{"compound": "MgZn2O3", "space_group": "P3m1, #156", "system": "(0001) in-plane biaxial strain of +3%, no out-of-plane cell relaxation", "method": "LDA", "energy difference ΔE with respect to the unstrained lattice [meV per atom]": 21.28, "mean in-plane stress σ_∥ (positive = tensile) [GPa]": 9.459}
{"compound": "CaPb2SnTe4", "space_group": "P4/mmm, #123", "system": "(001) biaxial strain, ε = -1.2%", "method": "TPSS", "energy difference ΔE with respect to the unstrained lattice [meV per atom]": 4.010, "mean in-plane stress σ_∥ (positive = tensile) [GPa]": -1.500}
{"compound": "MoPt2-type VPt2", "space_group": "Immm, #71", "system": "(010) biaxial strain, ε = -0.75%", "method": "MEAM (force field)", "energy difference ΔE with respect to the unstrained lattice [meV per atom]": 2.087, "mean in-plane stress σ_∥ (positive = tensile) [GPa]": -2.980}
{"compound": "ScAgSSe", "space_group": "Cm, #8", "system": "(010) biaxial strain, ε = -2%", "method": "r2SCAN", "energy difference ΔE with respect to the unstrained lattice [meV per atom]": 6.611, "mean in-plane stress σ_∥ (positive = tensile) [GPa]": -2.512}
{"compound": "Cu2SiS3", "space_group": "Cmc21, #36", "system": "(010) biaxial strain, ε = +2.25%", "method": "PBEsol", "energy difference ΔE with respect to the unstrained lattice [meV per atom]": 8.744, "mean in-plane stress σ_∥ (positive = tensile) [GPa]": 3.592}
{"compound": "ordered Ga0.75Al0.25N", "space_group": "P3m1, #156", "system": "(0001) biaxial strain, ε = +1.2%", "method": "vdW-DF3-opt2", "energy difference ΔE with respect to the unstrained lattice [meV per atom]": 4.106, "mean in-plane stress σ_∥ (positive = tensile) [GPa]": 4.878}
{"compound": "SrZrSO6", "space_group": "P312", "system": "+3.6% shear strain between [11-20] and [0001]", "method": "LDA", "energy difference ΔE with respect to the unstrained lattice [meV per atom]": 2.308, "shearing stress (τ) [GPa]": 1.595}
{"compound": "MgBeZn2Te4", "space_group": "R3m", "system": "-2.4% biaxial strain in the (10-10) plane", "method": "r2SCAN+D4", "energy difference ΔE with respect to the unstrained lattice [meV per atom]": 9.648, "mean in-plane stress σ_∥ (positive = tensile) [GPa]": -2.345}
{"compound": "ordered Ba0.75Ca0.25Se", "space_group": "P4/mmm, #123", "system": "-3% uniaxial deformation along [110]", "method": "PBEsol", "energy difference ΔE with respect to the unstrained lattice [meV per atom]": 9.846, "σ (uniaxial, tension positive) [GPa]": -3.384}
{"compound": "Y3ScO6", "space_group": "R-3, #148", "system": "-1% uniaxial deformation along [11-20]", "method": "r2SCAN", "energy difference ΔE with respect to the unstrained lattice [meV per atom]": 0.850, "σ (uniaxial, tension positive) [GPa]": -1.930}
{"compound": "MgCd3S3Se", "space_group": "P3m1", "system": "+2.4% biaxial strain in the (0001) plane, other dimensions held", "method": "AM05", "energy difference ΔE with respect to the unstrained lattice [meV per atom]": 10.59, "mean in-plane stress σ_∥ (positive = tensile) [GPa]": 2.734}
{"compound": "Ga5AlP2As4", "space_group": "R3, #146", "system": "uniaxially strained by +3.6% along [1-100], zero transverse strain", "method": "SevenNet-0 (machine-learned potential)", "energy difference ΔE with respect to the unstrained lattice [meV per atom]": 9.520, "σ (uniaxial, tension positive) [GPa]": 3.632}
{"compound": "In3Ga2P4As", "space_group": "Imm2, #44", "system": "(001) in-plane biaxial strain of -1.5%, no out-of-plane cell relaxation", "method": "SevenNet-0 (machine-learned potential)", "energy difference ΔE with respect to the unstrained lattice [meV per atom]": 4.824, "mean in-plane stress σ_∥ (positive = tensile) [GPa]": -2.170}
{"compound": "tetragonal SrTiO3", "space_group": "I4/mcm", "system": "+1.2% shear strain between [110] and [001]", "method": "rigid-ion Morse (force field)", "remark": "doubtful", "energy difference ΔE with respect to the unstrained lattice [meV per atom]": 0.690, "shearing stress (τ) [GPa]": 1.512}
{"compound": "ordered Ba0.75Ca0.25Te", "space_group": "Cmmm, #65", "system": "(001) biaxial strain, ε = -2%", "method": "PET-MAD-S 1.6+D3(BJ) (machine-learned potential)", "energy difference ΔE with respect to the unstrained lattice [meV per atom]": 6.773, "mean in-plane stress σ_∥ (positive = tensile) [GPa]": -1.408}
{"compound": "Cs2KZrOH5", "space_group": "I4mm, #107", "system": "-1% uniaxial deformation along [100]", "method": "PBEsol", "energy difference ΔE with respect to the unstrained lattice [meV per atom]": 0.195, "σ (uniaxial, tension positive) [GPa]": -0.314}
{"compound": "BaSr2CaSe4", "space_group": "P2/m, #10", "system": "-1% uniaxial deformation along [100]", "method": "PET-OMAD-S+D3(BJ) (machine-learned potential)", "energy difference ΔE with respect to the unstrained lattice [meV per atom]": 0.516, "σ (uniaxial, tension positive) [GPa]": -0.568}
{"compound": "BeGeN2", "space_group": "I-42d", "system": "+1.6% biaxial strain in the (100) plane, other dimensions held", "method": "r2SCAN", "energy difference ΔE with respect to the unstrained lattice [meV per atom]": 6.500, "mean in-plane stress σ_∥ (positive = tensile) [GPa]": 7.244}
{"compound": "cubic double perovskite strontium aluminum niobate", "system": "+1.5% uniaxial deformation along [111]", "method": "PBEsol", "energy difference ΔE with respect to the unstrained lattice [meV per atom]": 2.339, "σ (uniaxial, tension positive) [GPa]": 4.265}
{"compound": "ordered Mg0.5Zn0.5O", "space_group": "P-4m2, #115", "system": "(001) biaxial strain, ε = +1%", "method": "rigid-ion Morse (force field)", "energy difference ΔE with respect to the unstrained lattice [meV per atom]": 0.475, "mean in-plane stress σ_∥ (positive = tensile) [GPa]": 0.619}
{"compound": "copper(III) fluoride", "space_group": "R-3c, #167", "system": "(10-10) in-plane biaxial strain of +2.4%, no out-of-plane cell relaxation", "method": "WC", "energy difference ΔE with respect to the unstrained lattice [meV per atom]": 5.851, "mean in-plane stress σ_∥ (positive = tensile) [GPa]": 3.442}
{"compound": "calcium fluoroberyllate", "space_group": "I41/a, #88", "system": "+3.6% shear, axes [110] and [001]", "method": "PET-OMat-S (machine-learned potential)", "energy difference ΔE with respect to the unstrained lattice [meV per atom]": 1.837, "shearing stress (τ) [GPa]": 1.445}
{"compound": "half-Heusler TaFeSb", "space_group": "F-43m", "system": "+1.6% biaxial strain in the (111) plane", "method": "MS1", "energy difference ΔE with respect to the unstrained lattice [meV per atom]": 8.426, "mean in-plane stress σ_∥ (positive = tensile) [GPa]": 4.946}
{"compound": "rutile iridium oxide", "system": "(110) in-plane biaxial strain of -3.6%, no out-of-plane cell relaxation", "method": "PET-OMAD-S (machine-learned potential)", "energy difference ΔE with respect to the unstrained lattice [meV per atom]": 74.44, "mean in-plane stress σ_∥ (positive = tensile) [GPa]": -34.68}